a collision-limit estimate on CCSD(T)//PBE0-D3(BJ) run on gas-phase reaction [Cu(OiPr)]2 → 2 Cu(OiPr) (remark: not checked against measurements) finished: upper-bound log10 k(p→∞) at 200 °C, with k in s⁻¹ = -8.6, upper-bound log10 k(p→∞) at 300 °C, with k in s⁻¹ = -3.7, upper-bound log10 k(p→∞) at 400 °C, with k in s⁻¹ = -0.3
a collision-limit estimate on PBE0-D3(BJ) run on gas-phase reaction Ru(triaz)3 → Ru(triaz)2 + triaz, triaz: 1,3-diisopropyltriazenido (remark: not checked against measurements) finished: upper-bound log10 k(p→∞) at 200 °C, with k in s⁻¹ = -8.3, upper-bound log10 k(p→∞) at 300 °C, with k in s⁻¹ = -2.9, upper-bound log10 k(p→∞) at 400 °C, with k in s⁻¹ = 1.0
a collision-limit estimate on r2SCAN-D4//PBE0-D3(BJ) run on gas-phase reaction Co(EtCp)2 → Co(EtCp) + EtCp (remark: not checked against measurements; a ground state's spin is unsure) finished: upper-bound log10 k(p→∞) at 200 °C, with k in s⁻¹ = -21.5, upper-bound log10 k(p→∞) at 300 °C, with k in s⁻¹ = -14.1, upper-bound log10 k(p→∞) at 400 °C, with k in s⁻¹ = -8.8
a collision-limit estimate on PBE0-D3(BJ) run on gas-phase reaction [CaEt2]2 → 2 CaEt2 (remark: not checked against measurements) finished: upper-bound log10 k(p→∞) at 200 °C, with k in s⁻¹ = -6.8, upper-bound log10 k(p→∞) at 300 °C, with k in s⁻¹ = -2.2, upper-bound log10 k(p→∞) at 400 °C, with k in s⁻¹ = 1.0
a collision-limit estimate on ωB97M(2)//PBE0-D3(BJ) run on the gas-phase reaction [B(SiH3)3]2 → 2 B(SiH3)3 (remark: not checked against measurements) finished: upper-bound log10 k(p→∞) at 200 °C, with k in s⁻¹ = -2.8, upper-bound log10 k(p→∞) at 300 °C, with k in s⁻¹ = 1.4, upper-bound log10 k(p→∞) at 400 °C, with k in s⁻¹ = 4.3
a collision-limit estimate on PBE0-D3(BJ) run on the gas-phase reaction AsH2(OiPr) → AsH2 + OiPr (remark: not checked against measurements) finished: upper-bound log10 k(p→∞) at 200 °C, with k in s⁻¹ = -10.9, upper-bound log10 k(p→∞) at 300 °C, with k in s⁻¹ = -5.8, upper-bound log10 k(p→∞) at 400 °C, with k in s⁻¹ = -2.2
a collision-limit estimate on PBE0-D3(BJ) run on gas-phase reaction Hf(NMe2)4(py) → Hf(NMe2)4 + pyridine, py: pyridine (remark: not checked against measurements; at the collision or kT/h limit) finished: upper-bound log10 k(p→∞) at 200 °C, with k in s⁻¹ = 13.0
a collision-limit estimate on PBE0-D3(BJ) run on gas-phase reaction Pt(CO)3(PEt3) → Pt(CO)2(PEt3) + CO (remark: not checked against measurements) finished: upper-bound log10 k(p→∞) at 200 °C, with k in s⁻¹ = 9.7, upper-bound log10 k(p→∞) at 300 °C, with k in s⁻¹ = 11.3, upper-bound log10 k(p→∞) at 400 °C, with k in s⁻¹ = 12.4
a collision-limit estimate on CCSD(T)//PBE0-D3(BJ) run on gas-phase reaction RhBr2 → RhBr + Br (remark: not checked against measurements; spin-orbit coupling is treated only roughly; the program warned about an electronic state) finished: upper-bound log10 k(p→∞) at 200 °C, with k in s⁻¹ = -5.9, upper-bound log10 k(p→∞) at 300 °C, with k in s⁻¹ = -2.0, upper-bound log10 k(p→∞) at 400 °C, with k in s⁻¹ = 0.8
a collision-limit estimate on PBE0-D3(BJ) run on the gas-phase reaction MnCp(CO)2(py) → MnCp(CO)(py) + CO, py: pyridine (remark: not checked against measurements; a ground state's spin is unsure) finished: upper-bound log10 k(p→∞) at 200 °C, with k in s⁻¹ = 2.6, upper-bound log10 k(p→∞) at 300 °C, with k in s⁻¹ = 5.5, upper-bound log10 k(p→∞) at 400 °C, with k in s⁻¹ = 7.6
a collision-limit estimate on PBE0-D3(BJ) run on gas-phase reaction SiHMe(OEt)2 → SiHMe(OEt) + OEt (remark: not checked against measurements) finished: upper-bound log10 k(p→∞) at 200 °C, with k in s⁻¹ = -31.0, upper-bound log10 k(p→∞) at 300 °C, with k in s⁻¹ = -22.0, upper-bound log10 k(p→∞) at 400 °C, with k in s⁻¹ = -15.7
a collision-limit estimate on ωB97M-V//PBE0-D3(BJ) run on gas-phase reaction SnCl2(NMe3) → SnCl2 + NMe3 (remark: not checked against measurements) finished: upper-bound log10 k(p→∞) at 200 °C, with k in s⁻¹ = 6.1, upper-bound log10 k(p→∞) at 300 °C, with k in s⁻¹ = 8.2, upper-bound log10 k(p→∞) at 400 °C, with k in s⁻¹ = 9.7
a collision-limit estimate on CCSD(T)//PBE0-D3(BJ) run on the gas-phase reaction SiCp(NMe2)3 → SiCp(NMe2)2 + NMe2 (remark: not checked against measurements) finished: upper-bound log10 k(p→∞) at 200 °C, with k in s⁻¹ = -23.9, upper-bound log10 k(p→∞) at 300 °C, with k in s⁻¹ = -16.1, upper-bound log10 k(p→∞) at 400 °C, with k in s⁻¹ = -10.6
a collision-limit estimate on CCSD(T)//PBE0-D3(BJ) run on gas-phase reaction [Ag(NH2)]2 → 2 Ag(NH2) (remark: not checked against measurements) finished: upper-bound log10 k(p→∞) at 200 °C, with k in s⁻¹ = -2.6, upper-bound log10 k(p→∞) at 300 °C, with k in s⁻¹ = 1.0, upper-bound log10 k(p→∞) at 400 °C, with k in s⁻¹ = 3.5
a collision-limit estimate on ωB97M-V//PBE0-D3(BJ) run on the gas-phase reaction ZrI2 → ZrI + I (remark: not checked against measurements; a ground state's spin is unsure; spin-orbit coupling is treated only roughly) finished: upper-bound log10 k(p→∞) at 200 °C, with k in s⁻¹ = -24.8, upper-bound log10 k(p→∞) at 300 °C, with k in s⁻¹ = -17.7, upper-bound log10 k(p→∞) at 400 °C, with k in s⁻¹ = -12.8
a collision-limit estimate on ωB97M(2)//PBE0-D3(BJ) run on the gas-phase reaction SiFCl3 → SiCl3 + F (remark: not checked against measurements) finished: upper-bound log10 k(p→∞) at 200 °C, with k in s⁻¹ = -53.2, upper-bound log10 k(p→∞) at 300 °C, with k in s⁻¹ = -40.8, upper-bound log10 k(p→∞) at 400 °C, with k in s⁻¹ = -32.2